DD-PBE0 gives the nitrogen-on-oxygen substitutional defect in InGaZnO4 (amorphous, low density, 4.75 g/cm³) (at an O site originally bonded to Ga at 1.83 Å, Zn at 2.00 Å, In at 2.06 Å) (remark: a learned potential made the glass; not checked against measurements, and a related check on crystals missed; one site in one model) a (+/-) CTL below the CBM of 1.57 eV and a (+/-) CTL above the VBM of 2.65 eV.
r2SCAN gives interstitial O in amorphous In-Ga-Zn oxide (In:Ga:Zn = 2:1:1) (at a site where it rests at charge 0 as a peroxide ion, with O bonded to Zn at 2.06 Å, In at 2.18 Å, In at 2.40 Å, and O bonded to In at 2.16 Å, In at 2.19 Å, Zn at 2.28 Å) (remark: a learned potential made the glass; not checked against measurements, and a related check on crystals missed; the RPA puts such levels lower in energy; one site in one model) a (0/2-) CTL below the CBM of 0.70 eV.